Calculated properties

[r2SCAN+rVV10] ZnMgS2 (I-42d, tetragonal): ΔE_f = -1.29 eV/atom